DFT results

Task: estimate the r²SCAN result for Cd2PbZnSe4 [I-42m, No. 121].
Answer: average electron effective mass 0.31 m₀